DFT results

Crystal & Symmetry & Theory & Density of electronic states at ε$_F$ [per eV per atom] \\
\hline
monoclinic Ca$_8$PdAg$_2$ & C2/m & DFT-r2SCAN & 0.85 \\
Y3Mg3Ag2Au & P-62m & DFT-r2SCAN & 0.82 \\
tetragonal MgRhIn & P4$_2$/mmc & DFT-r2SCAN & 0.31 \\
monoclinic Pb$_6$BiSb$_2$I$_3$ & C2/m & r2SCAN+rVV10 & 0.006 \\
tetragonal CaAu$_4$Al$_2$ & I4/mmm & DFT-r2SCAN & 0.28 \\
orthorhombic Au$_8$Ga$_3$ & Cmmm & DFT-r2SCAN & 0.31 \\
tetragonal La$_2$Rh$_4$Ge$_3$P & P-4m2 & DFT-r2SCAN & 0.45 \\
Hf4Ga2CN & P-3m1 & DFT-r2SCAN & 0.33 \\
monoclinic Y$_5$Se$_7$ & C2/m & r2SCAN+rVV10 & 0.13 \\
hexagonal LaNiPt & P-6m2 & DFT-r2SCAN & 0.47 \\
Mg5Au4Zn4 & I4/m & DFT-r2SCAN & 0.26 \\
tetragonal WNi$_6$Au & P4/mmm & DFT-r2SCAN & 0.38 \\
rhombohedral SrYIn$_4$O$_8$ & R3m & DFT-r2SCAN & 0.11 \\
tetragonal Mg$_2$PtIn & P4/mmm & DFT-r2SCAN & 0.26 \\
Ca2Pt5Ga4 & Fmmm & DFT-r2SCAN & 0.28 \\
monoclinic Au$_2$CuAl & Cm & DFT-r2SCAN & 0.25 \\
tetragonal YCrAl$_5$ & P4/mmm & DFT-r2SCAN & 0.36 \\
tetragonal La$_2$Ni$_3$GaSi$_4$ & P-4m2 & DFT-r2SCAN & 0.38 \\
orthorhombic BaZnSn$_4$ & Cmcm & DFT-r2SCAN & 0.39 \\
tetragonal SrAg$_6$Zn$_2$ & P4/mmm & DFT-r2SCAN & 0.34 \\
monoclinic BaSn$_2$Bi & Cm & r2SCAN+rVV10 & 0.45 \\
Zr3ZnC2 & P63/mmc & DFT-r2SCAN & 0.41 \\
tetragonal MgVNi$_6$ & P4/mmm & DFT-r2SCAN & 0.60 \\
Ti4VB6 & Cmmm & DFT-r2SCAN & 0.49 \\
orthorhombic Ca$_3$Si$_5$ & Fdd2 & DFT-r2SCAN & 0.18 \\
SrRh2Ge & Cmcm & DFT-r2SCAN & 0.22 \\
orthorhombic Ba$_2$Pd$_3$P$_3$ & Immm & DFT-r2SCAN & 0.32 \\
cubic ZrNbFe$_4$ & F-43m & DFT-r2SCAN & 0.84 \\
trigonal Ca$_2$Ni$_4$SnSi & P-3m1 & DFT-r2SCAN & 0.53 \\
cubic ScZrPd$_2$ & Fm-3m & DFT-r2SCAN & 0.81 \\
orthorhombic La$_2$Au$_2$Si$_3$ & Cmcm & DFT-r2SCAN & 0.24 \\
La2Rh3ZnSi4 & P-4m2 & DFT-r2SCAN & 0.54 \\